TaCoSi (Pnma, orthorhombic), Al dopant on a Si site, sublattice concentration 1/8 / GGA-PBEsol / mean density of states in a window of roughly ±0.4 eV centred on EF 0.517 states/eV per atom
LaRuCoB2 (I-4m2, tetragonal), (100)-oriented surface, 7.5 Å thick / GGA-PBEsol / E_vac − EF 4.10 eV
Hf2Ge (I4/mcm, tetragonal), Mg dopant on a Hf site, sublattice concentration 1/16 / GGA-PBEsol / mean density of states in a window of roughly ±0.4 eV centred on EF 0.551 states/eV per atom
Ag3Cu4 (I4/mmm, tetragonal), (100)-oriented surface, 4.2 Å thick / LDA (remark: doubtful: it includes the strain energy of another functional's geometry) / surface energy 1.90 J m⁻²